Calculated properties

Within DFT (r2SCAN), Li<sub>2</sub>CeNdO<sub>2</sub>Te<sub>2</sub> [P4mm, #99] is found to have a net magnetisation (Nd-4f moments not included) of 0.00 μB per formula unit.
Rb<sub>3</sub>Ce<sub>2</sub>NdSe<sub>6</sub> [C2/m, #12] was studied in r²SCAN+rVV10, where its net magnetisation (Nd-4f moments not included) equals 0.00 μB per formula unit.